compound & space group & theory & remark & energy of mixing ΔE_mix (reference states: BaGa and SrGa, both in space group R-3m) [meV per atom] \\
\hline
Ga3SrBa2 & P-1, #2 & r²SCAN+SOC & - & 2.182 \\
BaSr5Ga6 & Cm & SOGGA11 & doubtful & 2.553 \\